* LiMgInTeO6 (Pna21): r2SCAN+rVV10 compression modulus 131 GPa